DFT results

SrAu2SnSe4 (I222, no. 23) by r2SCAN and r2SCAN+rVV10 => largest Pockels coefficient 2.89 pm/V, largest n3r 51.9 pm/V, largest n3r over the permittivity along the field 3.98 pm/V
Ca2ZrF8 (I-42m, no. 121) by DFT-r2SCAN => largest Pockels coefficient 0.92 pm/V, largest n3r 3.15 pm/V, largest n3r over the permittivity along the field 0.28 pm/V
ZrSnSe4 (Imm2, no. 44) by r2SCAN and r2SCAN+rVV10 => largest Pockels coefficient 7.31 pm/V, largest n3r 188 pm/V, largest n3r over the permittivity along the field 13.9 pm/V
Li4Zn(NH2)6 (C2221, no. 20) by DFT-r2SCAN => largest Pockels coefficient 1.75 pm/V, largest n3r 7.88 pm/V, largest n3r over the permittivity along the field 1.71 pm/V
sodium gallate (NaGaO2) (Pna21, no. 33) by DFT-r2SCAN => largest Pockels coefficient 0.86 pm/V, largest n3r 4.23 pm/V, largest n3r over the permittivity along the field 0.63 pm/V
SnP2S6 (R3, no. 146) by r2SCAN and r2SCAN+rVV10 => largest Pockels coefficient 3.17 pm/V, largest n3r 33.9 pm/V, largest n3r over the permittivity along the field 6.10 pm/V
ε-gallium telluride by r2SCAN and r2SCAN+rVV10 => largest Pockels coefficient 2.43 pm/V, largest n3r 69.1 pm/V, largest n3r over the permittivity along the field 5.91 pm/V
ordered CdTe0.5Se0.5 (I-42d, no. 122) by r2SCAN and r2SCAN+rVV10 => largest Pockels coefficient 5.51 pm/V, largest n3r 104 pm/V, largest n3r over the permittivity along the field 10.0 pm/V
germanium difluoride (GeF2) (P212121, no. 19) by r2SCAN and r2SCAN+rVV10 => largest Pockels coefficient 6.64 pm/V, largest n3r 35.0 pm/V, largest n3r over the permittivity along the field 1.67 pm/V
YAlTe3 (Ama2, no. 40) by r2SCAN and r2SCAN+rVV10 => largest Pockels coefficient 3.40 pm/V, largest n3r 67.5 pm/V, largest n3r over the permittivity along the field 5.64 pm/V
BaAg2SnSe3S (P1, no. 1) by r2SCAN and r2SCAN+rVV10 => largest Pockels coefficient 7.20 pm/V, largest n3r 128 pm/V, largest n3r over the permittivity along the field 9.72 pm/V
La2Cu2O2SeS (P4mm) by DFT-r2SCAN => largest Pockels coefficient 1.69 pm/V, largest n3r 29.2 pm/V, largest n3r over the permittivity along the field 1.34 pm/V
4H-zinc sulfide by DFT-r2SCAN => largest Pockels coefficient 2.03 pm/V, largest n3r 25.8 pm/V, largest n3r over the permittivity along the field 2.99 pm/V
ordered Mg0.75Hg0.25O (Pmn21, no. 31) by DFT-r2SCAN => largest Pockels coefficient 4.93 pm/V, largest n3r 38.7 pm/V, largest n3r over the permittivity along the field 4.03 pm/V
Dy3CuGeS7 (P63, no. 173) by DFT-r2SCAN => largest Pockels coefficient 0.99 pm/V, largest n3r 18.2 pm/V, largest n3r over the permittivity along the field 1.13 pm/V
ordered Sn0.25Ge0.5Si0.25 (I-42d, no. 122) by DFT-r2SCAN => largest Pockels coefficient 0.44 pm/V, largest n3r 28.7 pm/V, largest n3r over the permittivity along the field 1.75 pm/V
GaAl(PO4)2 (C2) by DFT-r2SCAN => largest Pockels coefficient 0.81 pm/V, largest n3r 2.85 pm/V, largest n3r over the permittivity along the field 0.66 pm/V
In7GeIrO8 (F-43m, no. 216) by DFT-r2SCAN => largest Pockels coefficient 6.28 pm/V, largest n3r 113 pm/V, largest n3r over the permittivity along the field 6.85 pm/V, refractive index 2.621
wurtzite BAs (P63mc) by DFT-r2SCAN => largest Pockels coefficient 0.25 pm/V, largest n3r 7.27 pm/V, largest n3r over the permittivity along the field 0.76 pm/V
BeCdGe2P4 (I-4) by DFT-r2SCAN => largest Pockels coefficient 2.64 pm/V, largest n3r 88.4 pm/V, largest n3r over the permittivity along the field 7.29 pm/V
sodium hexafluoroplatinate (Na2PtF6) (P321, no. 150) by DFT-r2SCAN => largest Pockels coefficient 0.70 pm/V, largest n3r 2.20 pm/V, largest n3r over the permittivity along the field 0.50 pm/V
AgCuS (Cmcm) by DFT-r2SCAN => largest Pockels coefficient 0.00 pm/V, largest n3r 0.00 pm/V, largest n3r over the permittivity along the field 0.00 pm/V
half-Heusler LuNiSb (F-43m, no. 216) by DFT-r2SCAN => largest Pockels coefficient 2.77 pm/V, largest n3r 190 pm/V, largest n3r over the permittivity along the field 9.66 pm/V, refractive index 4.094
CaBi2HfO6 (R3, no. 146) by DFT-r2SCAN => largest Pockels coefficient 20.1 pm/V, largest n3r 226 pm/V, largest n3r over the permittivity along the field 7.63 pm/V